Relaxed structures from a DFT study of Zn on Ga's site at the threading mixed (a+c) dislocation in GaN (P63mc)

They can include metastable forms and reference structures, such as a clean host or a free molecule. Learned potentials proposed many of the starting structures, and made any amorphous part.

The defect in the dipole's cell (Ga335N336Zn, charge -1), relaxed in r2SCAN:
672
Lattice="19.2073 -19.3712 2.4399 18.9034 19.3712 -3.2153 0 0 10.3674" pbc="T T T"
N 16.953 11.995 -1.867
N 21.709 9.214 -1.772
N 20.169 11.984 -1.756
N 23.336 11.995 -1.792
N 15.48 14.842 -1.813
N 18.729 14.767 -1.66
Ga 13.676 10.17 -1.552
N 21.922 14.762 -1.636
Ga 28.051 7.435 -1.51
Ga 26.453 10.157 -1.372
N 20.631 17.535 -1.434
N 17.457 17.57 -1.447
Ga 16.892 10.12 -1.274
Ga 15.337 12.951 -1.319
Ga 24.916 7.423 -1.197
Ga 23.3 10.158 -1.177
Ga 24.939 12.913 -1.185
Ga 26.622 4.713 -1.117
Ga 18.548 7.351 -1.136
Ga 21.76 7.387 -1.08
Ga 20.115 10.133 -1.146
Ga 18.573 12.899 -1.128
Ga 21.774 12.907 -1.089
Ga 17.154 15.701 -1.002
Ga 20.338 4.612 -0.905
Ga 23.514 4.646 -0.93
Ga 20.358 15.673 -0.94
Ga 28.588 2.087 -0.78
Ga 25.466 1.91 -0.685
Ga 19.082 18.455 -0.718
Ga 35.332 0.985 -0.641
Ga 32.205 1.272 -0.615
Ga 19.146 1.822 -0.614
Ga 22.308 1.864 -0.622
Ga 30.316 -0.507 -0.483
N 32.509 4.781 -0.355
Ga 21.064 -0.928 -0.286
Ga 24.226 -0.889 -0.311
Ga 27.368 -0.811 -0.325
N 7.079 4.641 -0.281
Ga 34.12 3.811 -0.16
Ga 12.851 0.536 -0.121
N 10.351 4.575 -0.111
N 8.86 7.397 -0.062
Ga 26.216 -3.63 0.032
Ga 9.882 0.839 0.032
Ga 3.565 0.92 0.047
Ga 6.731 0.911 0.038
N 31.303 -4.39 0.113
N 10.521 10.208 0.1
Ga 29.489 -3.541 0.246
N 12.117 7.325 0.221
Ga 16.793 -3.802 0.32
Ga 5.441 3.696 0.261
Ga 8.652 3.664 0.331
N 29.53 4.794 0.27
Ga 28.022 -6.373 0.362
N 13.711 4.41 0.404
N 27.972 7.471 0.43
N 13.72 10.182 0.421
Ga 7.208 6.47 0.453
Ga 11.924 3.575 0.559
Ga 10.426 6.414 0.64
N 15.327 7.284 0.594
N 26.403 10.184 0.573
N 15.374 12.968 0.649
Ga 31.271 -6.281 0.723
N 12.2 -4.774 0.723
Ga 31.168 4.078 0.727
N 24.888 7.419 0.749
N 16.915 10.123 0.692
Ga 15.395 -6.593 0.83
N 26.586 4.69 0.825
N 18.564 7.33 0.827
N 20.114 10.134 0.811
N 23.277 10.167 0.773
N 18.572 12.915 0.832
N 24.893 12.946 0.764
N 10.637 -7.436 0.881
N 17.13 4.505 0.935
Ga 29.602 6.599 0.874
N 21.759 7.375 0.874
Ga 12.079 9.208 0.867
N 21.749 12.928 0.865
N 33.485 -1.654 0.997
N 23.522 4.621 1.022
Ga 13.671 6.29 1.019
N 17.133 15.724 0.958
N 20.324 15.703 1.017
N 20.363 4.581 1.055
Ga 28.017 9.271 1.058
Ga 13.691 12.061 1.07
N 7.549 -7.39 1.235
Ga 13.843 -4.072 1.184
Ga 33.133 -3.528 1.245
N 28.641 2.008 1.17
Ga 15.274 9.177 1.19
N 19.045 18.493 1.236
Ga 12.273 -6.591 1.33
N 9.223 -4.666 1.266
N 35.362 1.028 1.317
N 32.24 1.335 1.323
N 19.172 1.778 1.345
N 22.336 1.832 1.336
N 25.497 1.872 1.274
Ga 26.502 6.532 1.318
Ga 24.879 9.249 1.343
Ga 16.931 11.983 1.35
N 30.296 -0.533 1.442
N 16.015 1.633 1.361
Ga 28.192 3.839 1.417
Ga 16.951 6.401 1.409
Ga 18.509 9.2 1.406
Ga 23.339 11.992 1.441
Ga 15.446 14.803 1.399
Ga 10.69 -9.245 1.494
N 6.158 -4.608 1.495
Ga 23.373 6.478 1.525
Ga 21.717 9.225 1.458
Ga 20.156 11.977 1.469
N 11.204 -1.987 1.565
N 24.249 -0.927 1.644
N 27.38 -0.857 1.624
Ga 15.615 3.505 1.599
Ga 20.191 6.45 1.554
Ga 18.701 14.745 1.562
Ga 21.901 14.747 1.593
N 8.058 -1.85 1.683
N 14.768 -1.363 1.711
N 17.908 -1.06 1.73
N 21.087 -0.967 1.671
Ga 35.143 -0.851 1.736
Ga 25.139 3.731 1.692
Ga 9.162 -6.507 1.778
Ga 10.829 -3.826 1.848
N 4.896 -1.833 1.758
N 12.834 0.565 1.809
Ga 18.815 3.651 1.753
Ga 22.001 3.697 1.778
N 34.142 3.872 1.794
Ga 17.429 17.537 1.778
Ga 20.6 17.514 1.793
Ga 32.114 -0.576 1.887
N 19.876 -3.752 2.026
N 23.036 -3.713 1.952
N 26.245 -3.675 1.994
N 3.595 0.943 2.002
N 6.757 0.939 1.993
N 9.897 0.88 1.984
Ga 27.163 1.033 1.999
Ga 30.363 1.484 2.033
N 23.069 -14.724 2.12
Ga 7.765 -3.71 2.133
Ga 17.675 0.826 2.112
Ga 20.813 0.908 2.088
Ga 23.978 0.95 2.056
Ga 33.852 2.022 2.109
N 19.898 -14.718 2.182
N 21.623 -6.487 2.192
N 24.817 -6.459 2.176
N 29.518 -3.562 2.196
N 5.47 3.72 2.219
N 21.629 -11.979 2.265
N 24.828 -11.968 2.251
N 23.269 -9.224 2.262
N 26.487 -9.196 2.322
N 28.058 -6.398 2.328
N 16.771 -3.884 2.257
Ga 4.629 -3.692 2.253
Ga 14.655 0.575 2.257
N 8.685 3.698 2.294
N 16.77 -14.654 2.364
N 18.47 -11.966 2.42
N 20.092 -9.246 2.357
N 18.472 -6.538 2.373
Ga 19.561 -1.886 2.447
Ga 22.724 -1.84 2.393
Ga 25.891 -1.789 2.39
Ga 29.061 -1.661 2.369
Ga 12.884 -1.41 2.411
Ga 9.707 -1.006 2.386
Ga 6.52 -0.932 2.45
N 7.232 6.488 2.414
Ga 19.602 -18.447 2.515
Ga 16.395 -2.038 2.538
Ga 3.345 -0.923 2.485
N 11.958 3.594 2.517
N 31.057 3.747 2.54
N 16.933 -9.256 2.614
N 10.463 6.43 2.607
Ga 21.469 -15.681 2.717
N 15.319 -11.938 2.739
N 31.339 -6.291 2.702
Ga 21.495 -4.623 2.695
Ga 24.674 -4.582 2.674
Ga 11.564 1.697 2.717
Ga 2.042 1.849 2.726
Ga 8.384 1.816 2.725
Ga 5.21 1.851 2.708
Ga 18.32 -15.67 2.819
Ga 23.219 -12.907 2.849
Ga 23.238 -7.37 2.847
N 15.336 -6.559 2.769
Ga 27.934 -4.491 2.804
N 29.539 6.535 2.813
N 12.115 9.199 2.839
Ga 20.054 -12.918 2.931
Ga 21.694 -10.154 2.936
Ga 24.873 -10.124 2.912
Ga 26.444 -7.324 2.904
Ga 18.389 -4.686 2.861
Ga 7.097 4.614 2.941
Ga 32.669 4.685 2.854
Ga 28.083 -10.111 3.037
N 13.78 -9.238 3.002
Ga 20.087 -7.411 2.951
N 13.724 -3.778 3
N 13.734 6.299 2.997
N 27.966 9.242 2.999
N 13.715 12.069 3.045
Ga 18.546 -10.165 3.111
Ga 29.678 -7.269 3.14
Ga 10.358 4.531 3.101
Ga 16.923 -12.886 3.155
N 12.188 -11.889 3.188
Ga 16.964 -7.444 3.232
N 33.114 -3.534 3.197
Ga 8.848 7.381 3.154
N 15.305 9.173 3.162
N 12.211 -6.527 3.27
Ga 15.316 -4.723 3.328
N 26.445 6.488 3.262
N 24.849 9.233 3.29
Ga 10.487 10.199 3.311
N 16.953 11.994 3.317
Ga 15.403 -10.152 3.435
N 10.629 -9.203 3.436
Ga 31.352 -4.416 3.351
N 28.096 3.744 3.357
N 16.977 6.379 3.375
Ga 12.078 7.301 3.43
N 18.523 9.195 3.368
N 21.71 9.214 3.412
N 20.17 11.983 3.427
N 23.336 11.995 3.392
N 15.479 14.842 3.371
N 15.541 3.52 3.533
Ga 29.707 4.741 3.522
N 20.179 6.426 3.512
N 23.337 6.447 3.476
N 18.73 14.765 3.524
N 21.922 14.762 3.547
Ga 13.808 -12.821 3.577
N 25.071 3.678 3.639
Ga 13.757 4.42 3.643
Ga 13.676 10.17 3.632
Ga 13.836 -7.45 3.665
N 9.101 -6.461 3.721
N 35.111 -0.816 3.687
N 18.769 3.62 3.711
N 21.948 3.654 3.732
Ga 28.046 7.444 3.675
N 20.631 17.534 3.75
N 17.459 17.563 3.736
N 10.734 -3.739 3.784
N 32.08 -0.567 3.82
Ga 15.294 7.292 3.804
Ga 26.452 10.16 3.812
Ga 12.259 -10.112 3.859
Ga 16.892 10.12 3.909
Ga 15.337 12.951 3.865
Ga 12.348 -4.731 3.969
N 20.756 0.86 4.041
N 23.91 0.895 4.012
N 27.088 0.972 3.957
N 30.289 1.352 3.967
Ga 18.548 7.351 4.048
Ga 24.916 7.423 3.987
Ga 20.115 10.132 4.037
Ga 23.301 10.158 4.006
Ga 24.939 12.914 3.999
Ga 10.705 -7.419 4.125
N 7.699 -3.66 4.08
N 17.625 0.788 4.062
N 33.843 2.09 4.052
Ga 17.086 4.556 4.148
Ga 26.625 4.716 4.067
Ga 21.76 7.387 4.104
Ga 18.573 12.898 4.055
Ga 21.774 12.907 4.095
N 4.579 -3.654 4.204
Ga 33.464 -1.716 4.223
N 14.618 0.549 4.19
Ga 17.155 15.697 4.181
Ga 20.358 15.672 4.244
N 22.67 -1.891 4.347
N 25.836 -1.848 4.344
N 28.977 -1.759 4.32
N 12.828 -1.329 4.347
N 9.648 -0.954 4.346
Ga 20.339 4.612 4.279
Ga 23.516 4.646 4.255
N 19.509 -1.939 4.401
N 3.298 -0.883 4.44
N 6.464 -0.885 4.406
Ga 28.597 2.089 4.405
N 19.632 -18.42 4.472
Ga 7.575 -7.388 4.475
Ga 9.253 -4.693 4.51
N 16.392 -2.114 4.489
Ga 35.334 0.98 4.547
Ga 25.468 1.911 4.502
Ga 19.081 18.454 4.465
N 21.446 -4.662 4.647
N 24.645 -4.618 4.634
Ga 32.204 1.27 4.566
Ga 15.99 1.71 4.583
Ga 19.146 1.822 4.569
Ga 22.308 1.865 4.562
N 21.495 -15.659 4.67
Ga 6.151 -4.624 4.73
Ga 30.313 -0.501 4.719
N 11.501 1.78 4.675
N 2 1.889 4.68
N 5.17 1.89 4.664
N 8.346 1.864 4.682
N 18.346 -15.639 4.768
N 23.232 -12.89 4.804
N 23.22 -7.385 4.802
N 18.315 -4.739 4.806
N 27.922 -4.543 4.774
Ga 11.151 -2.075 4.798
N 32.58 4.801 4.786
N 20.055 -12.898 4.881
N 21.683 -10.149 4.887
N 24.881 -10.121 4.87
N 20.046 -7.428 4.898
N 26.448 -7.341 4.868
Ga 8.026 -1.885 4.91
Ga 14.739 -1.284 4.949
Ga 21.064 -0.928 4.898
Ga 24.227 -0.889 4.873
Ga 27.368 -0.808 4.861
N 7.08 4.641 4.903
N 28.108 -10.112 5.003
Ga 4.866 -1.855 4.986
Ga 17.888 -0.999 4.952
Ga 34.182 3.786 5.034
N 16.907 -12.853 5.097
N 18.517 -10.158 5.056
N 29.713 -7.288 5.113
Ga 12.851 0.536 5.063
N 10.352 4.575 5.072
N 8.861 7.397 5.121
Ga 18.09 -17.5 5.231
N 16.9 -7.468 5.175
Ga 23.014 -3.677 5.179
Ga 26.217 -3.629 5.216
Ga 9.882 0.839 5.216
Ga 3.566 0.92 5.231
Ga 6.731 0.911 5.222
Ga 23.103 -14.751 5.348
N 15.202 -4.812 5.265
N 31.304 -4.391 5.299
Ga 19.864 -3.712 5.258
N 10.521 10.208 5.283
Ga 19.948 -14.754 5.414
N 15.354 -10.155 5.376
Ga 21.623 -6.462 5.424
Ga 24.801 -6.43 5.402
Ga 29.492 -3.537 5.433
Ga 5.443 3.696 5.444
N 12.117 7.325 5.405
N 13.755 -12.836 5.524
Ga 21.656 -11.991 5.498
Ga 24.836 -11.977 5.477
Ga 23.274 -9.215 5.491
Ga 26.473 -9.189 5.544
Ga 28.023 -6.372 5.546
Ga 16.793 -3.802 5.504
Ga 8.653 3.663 5.515
N 29.572 4.813 5.452
Ga 16.853 -14.703 5.597
Ga 20.117 -9.239 5.593
N 13.763 -7.478 5.606
Ga 18.495 -6.512 5.613
N 13.712 4.41 5.588
Ga 7.209 6.47 5.637
N 27.976 7.474 5.616
N 13.72 10.182 5.605
Ga 18.519 -11.987 5.659
Ga 11.925 3.575 5.743
N 12.198 -10.133 5.799
Ga 10.427 6.414 5.824
N 15.327 7.284 5.777
N 26.403 10.185 5.757
N 15.374 12.967 5.833
Ga 16.98 -9.27 5.853
Ga 31.271 -6.282 5.907
N 12.2 -4.773 5.907
Ga 31.231 4.134 5.925
N 24.891 7.419 5.933
N 16.916 10.122 5.875
N 24.893 12.946 5.948
Ga 15.392 -11.974 5.976
Ga 15.396 -6.591 6.014
N 26.602 4.692 6.007
N 18.565 7.33 6.011
N 20.115 10.134 5.995
N 23.277 10.167 5.957
N 18.572 12.915 6.016
N 21.749 12.927 6.049
N 10.639 -7.436 6.064
N 17.131 4.505 6.118
Ga 29.609 6.611 6.065
N 21.76 7.374 6.058
Ga 12.079 9.209 6.05
N 17.133 15.724 6.142
Ga 13.84 -9.274 6.248
N 33.482 -1.652 6.184
N 20.366 4.581 6.239
N 23.529 4.621 6.206
Ga 13.671 6.29 6.202
Ga 28.018 9.273 6.243
N 20.324 15.703 6.201
N 28.645 2.01 6.346
Ga 13.69 12.062 6.254
Ga 12.267 -11.935 6.432
N 7.548 -7.388 6.418
N 9.224 -4.666 6.45
Ga 13.844 -4.07 6.367
Ga 33.132 -3.524 6.43
Ga 15.274 9.177 6.374
N 19.044 18.493 6.419
Ga 12.274 -6.589 6.514
N 35.372 1.01 6.5
N 32.259 1.326 6.501
N 16.015 1.633 6.545
N 19.172 1.778 6.529
N 22.337 1.832 6.519
N 25.5 1.872 6.46
Ga 26.506 6.532 6.502
Ga 24.88 9.249 6.527
Ga 16.931 11.983 6.534
N 30.293 -0.529 6.628
Ga 28.216 3.842 6.596
Ga 16.952 6.401 6.593
Ga 18.509 9.2 6.59
Ga 21.717 9.225 6.641
Ga 23.339 11.992 6.625
Ga 15.445 14.802 6.582
Ga 10.691 -9.244 6.678
N 6.159 -4.608 6.679
N 11.204 -1.987 6.749
Ga 20.192 6.45 6.738
Ga 23.375 6.478 6.709
Ga 20.156 11.977 6.653
Ga 18.701 14.746 6.745
N 24.248 -0.927 6.828
N 27.379 -0.857 6.809
Ga 15.616 3.505 6.783
Ga 21.901 14.747 6.776
N 8.059 -1.85 6.867
N 4.896 -1.833 6.942
N 14.769 -1.363 6.895
N 17.908 -1.06 6.914
N 21.087 -0.967 6.855
Ga 35.142 -0.858 6.919
Ga 18.817 3.651 6.936
Ga 25.151 3.732 6.875
N 34.197 3.829 6.925
Ga 9.163 -6.507 6.962
Ga 10.829 -3.826 7.032
N 12.834 0.565 6.993
Ga 22.006 3.697 6.961
Ga 17.428 17.538 6.961
Ga 20.6 17.514 6.976
N 23.036 -3.713 7.136
Ga 32.099 -0.562 7.071
N 18.048 -17.453 7.184
N 19.876 -3.751 7.21
N 26.245 -3.675 7.177
N 3.596 0.942 7.186
N 6.758 0.939 7.177
N 9.897 0.88 7.168
Ga 23.98 0.951 7.24
Ga 27.177 1.036 7.178
N 23.073 -14.723 7.302
Ga 7.765 -3.71 7.317
Ga 17.675 0.827 7.296
Ga 20.814 0.909 7.271
Ga 30.415 1.64 7.252
Ga 33.861 2.025 7.292
N 19.907 -14.717 7.362
N 21.632 -11.978 7.449
N 24.829 -11.967 7.435
N 23.27 -9.224 7.445
N 21.624 -6.487 7.376
N 24.818 -6.459 7.36
N 16.771 -3.883 7.441
Ga 4.629 -3.692 7.436
N 29.519 -3.565 7.384
Ga 14.655 0.575 7.44
N 5.472 3.72 7.402
N 16.797 -14.644 7.533
N 20.093 -9.244 7.54
N 26.487 -9.197 7.506
N 28.057 -6.398 7.511
Ga 29.068 -1.655 7.547
N 8.685 3.698 7.478
N 18.476 -11.964 7.604
N 18.474 -6.537 7.556
Ga 19.561 -1.885 7.63
Ga 22.724 -1.84 7.576
Ga 25.891 -1.788 7.573
Ga 12.884 -1.41 7.594
Ga 9.707 -1.006 7.57
Ga 6.52 -0.932 7.634
N 7.233 6.488 7.597
Ga 19.604 -18.447 7.701
Ga 16.395 -2.037 7.722
Ga 3.345 -0.923 7.669
N 11.959 3.594 7.701
N 30.987 3.633 7.684
N 16.936 -9.252 7.795
N 10.463 6.43 7.791
Ga 21.474 -15.682 7.901
N 15.337 -11.925 7.916
N 31.338 -6.292 7.886
Ga 21.495 -4.623 7.878
Ga 24.675 -4.582 7.857
Ga 11.564 1.697 7.9
Ga 2.042 1.849 7.909
Ga 8.384 1.816 7.909
Ga 5.211 1.851 7.892
Ga 18.335 -15.668 8.008
Ga 23.221 -12.907 8.033
Ga 23.239 -7.37 8.03
N 15.337 -6.558 7.953
Ga 18.39 -4.685 8.045
Ga 27.934 -4.492 7.987
Zn 32.68 4.647 8.026
N 29.546 6.518 8.004
N 12.115 9.199 8.023
Ga 20.058 -12.917 8.116
Ga 21.695 -10.153 8.119
Ga 24.873 -10.124 8.095
Ga 20.088 -7.41 8.135
Ga 26.444 -7.324 8.087
Ga 7.098 4.614 8.124
Ga 28.083 -10.111 8.221
N 13.783 -9.237 8.188
N 13.724 -3.777 8.184
N 13.733 6.299 8.181
N 27.967 9.236 8.184
N 13.715 12.069 8.228
Ga 16.932 -12.885 8.345
Ga 18.548 -10.163 8.295
Ga 29.678 -7.269 8.323
Ga 10.358 4.532 8.285
Ga 8.849 7.381 8.338
N 15.305 9.173 8.346
N 12.191 -11.884 8.364
Ga 16.966 -7.441 8.416
N 33.113 -3.535 8.382
N 26.444 6.486 8.446
N 12.211 -6.526 8.454
Ga 15.316 -4.722 8.512
Ga 31.347 -4.414 8.531
N 28.082 3.735 8.539
N 24.849 9.232 8.473
Ga 10.487 10.199 8.495
Ga 15.41 -10.145 8.626
N 10.631 -9.202 8.619
N 16.977 6.38 8.559
Ga 12.078 7.301 8.614
N 18.523 9.195 8.552
N 15.541 3.52 8.717
Ga 29.716 4.713 8.692
N 20.179 6.426 8.695
N 23.337 6.447 8.66
Ga 13.83 -12.789 8.773
N 25.066 3.677 8.821
Ga 13.757 4.42 8.827
Ga 13.836 -7.449 8.85
N 9.101 -6.461 8.905
N 35.11 -0.816 8.873
N 18.768 3.62 8.894
N 21.947 3.654 8.915
Ga 12.261 -10.11 9.049
N 10.734 -3.739 8.968
N 32.082 -0.565 9.008
Ga 15.294 7.292 8.988
N 27.086 0.967 9.141
Ga 12.348 -4.73 9.153
N 17.624 0.787 9.246
N 20.756 0.86 9.225
N 23.909 0.894 9.195
N 30.287 1.349 9.178
N 33.841 2.093 9.246
Ga 10.705 -7.418 9.309
N 7.699 -3.66 9.263
Ga 17.086 4.556 9.331
N 4.579 -3.653 9.388
Ga 33.464 -1.718 9.4
N 14.618 0.549 9.374
N 22.67 -1.892 9.531
N 25.836 -1.85 9.528
N 28.977 -1.763 9.504
N 12.828 -1.329 9.53
N 9.648 -0.953 9.53
N 19.509 -1.939 9.585
N 3.298 -0.883 9.624
N 6.464 -0.885 9.59
N 19.635 -18.421 9.656
Ga 7.575 -7.388 9.659
Ga 9.253 -4.692 9.693
N 16.392 -2.114 9.673
N 21.445 -4.662 9.831
N 24.644 -4.619 9.817
Ga 15.99 1.71 9.767
N 5.169 1.891 9.847
N 21.501 -15.659 9.854
Ga 6.151 -4.624 9.914
N 11.501 1.78 9.859
N 1.999 1.889 9.863
N 8.346 1.864 9.866
N 18.359 -15.639 9.955
N 23.233 -12.889 9.988
N 23.22 -7.386 9.985
N 18.315 -4.739 9.99
N 27.919 -4.546 9.957
Ga 11.151 -2.075 9.982
N 20.057 -12.898 10.066
N 21.684 -10.149 10.07
N 24.881 -10.121 10.054
N 20.046 -7.428 10.082
N 26.447 -7.342 10.051
Ga 8.026 -1.885 10.093
Ga 14.738 -1.285 10.132
Ga 17.888 -0.999 10.136
N 18.518 -10.159 10.24
N 28.108 -10.112 10.187
Ga 4.866 -1.854 10.169
N 16.907 -12.858 10.286
N 29.713 -7.288 10.297
Ga 18.089 -17.5 10.409
N 16.901 -7.468 10.359
N 15.202 -4.813 10.449
Ga 19.864 -3.712 10.442
Ga 23.013 -3.678 10.363
Ga 23.105 -14.751 10.532
Ga 19.952 -14.754 10.599
N 15.36 -10.155 10.565
Ga 21.623 -6.462 10.608
Ga 24.801 -6.43 10.586
N 13.745 -12.808 10.683
Ga 21.656 -11.99 10.682
Ga 24.836 -11.977 10.66
Ga 23.274 -9.215 10.675
Ga 26.473 -9.189 10.727
Ga 16.842 -14.713 10.782
Ga 18.516 -11.989 10.842
Ga 20.117 -9.24 10.777
N 13.762 -7.48 10.79
Ga 18.495 -6.512 10.797
N 12.191 -10.133 10.987
Ga 16.981 -9.271 11.039
Ga 15.375 -11.989 11.159
Ga 13.838 -9.279 11.428
Ga 12.282 -11.949 11.609
N 18.047 -17.455 12.365
